First-principles data

crystal  space group  system  method  remark  energy difference ΔE with respect to the unstrained lattice [meV atom⁻¹]  shear stress τ [GPa]
orthorhombic Bi2Se3  Pnma  strained +1.5% in shear between [010] and [001]  GFN1-xTB (tight binding)  doubtful: it relaxed to a cell whose proportions differ from the given one's by over 8%  0.782  0.661